formula & case & theory & remark & standard electrode potential relative to the standard hydrogen electrode (SHE) [V] \\
\hline
half-reaction [Ru(C$_2$O$_4$)(H$_2$O)$_4$]⁺(aq) + e⁻ → [Ru(C$_2$O$_4$)(H$_2$O)$_4$](aq) & ligand, in any protonation state: oxalate & ωB97M-V/SMD//B3LYP-D4 with no outer waters and a literature proton hydration energy & this method missed its lab check; the method's mean absolute error on like measurements is 0.49 V & 0.47 \\
the aqueous half-reaction [Ru(H2O)6]³⁺ + e⁻ ⇌ [Ru(H2O)6]²⁺ & - & ωB97M-V/C-PCM//B3LYP-D4 with no outer waters and a literature proton hydration energy & the same calculation in ωB97M-V/SMD missed its lab check & 1.85 \\
half-reaction [Mo(OH)$_3$(H$_2$O)$_3$]⁺(aq) + e⁻ → [Mo(OH)$_3$(H$_2$O)$_3$](aq) & - & ωB97M-V/C-PCM//B3LYP-D4 with no outer waters and a literature proton hydration energy & the same calculation in ωB97M-V/SMD missed its lab check & -0.49 \\
aqueous half-reaction [CeF6]²⁻ + e⁻ ⇌ [CeF6]³⁻ & - & r2SCAN-D4/SMD//B3LYP-D4 with 12 explicit outer waters & the method's mean absolute error on like measurements is 0.30 V; Ce's f orbital was held fixed, which can move it by several kJ/mol & -0.07 \\